Calculated properties

Q: What does DD-PBE0 on HSE06 geometries give for Mg on Hf's site next to Sc on Hf's site in HfO2 (Pca21) (charge 0, spin 1/2, about C1 symmetry, nucleus: Hf with 7 O at 2.05 to 2.21 Å, 2.16 Å from the atom with the most spin) (remark: a lower, rearranged state exists; the electron may be partly the host's own; the isotropic part lacks core polarization)?
A: The ¹⁷⁷Hf Fermi contact hyperfine interaction is -18.2 MHz and the ¹⁷⁷Hf anisotropic hyperfine parameter b (A∥ = a + 2b) is 0.55 MHz.

Task: estimate the DD-PBE0 on HSE06 geometries result for the (Sc_Hf–Al_Hf) defect complex in Hf1 O4 Zr1 (Pc) (polar orthorhombic phase, Hf and Zr in alternate (001) planes, charge -1, spin 1/2, about C1 symmetry, nucleus: Hf with 7 O at 2.03 to 2.31 Å, 4.81 Å from the atom with the most spin) (remark: this charge is never the stable one; the isotropic part lacks core polarization).
Answer: ¹⁷⁷Hf Fermi contact hyperfine interaction 2.76 MHz and ¹⁷⁷Hf anisotropic hyperfine parameter b (A∥ = a + 2b) 0.50 MHz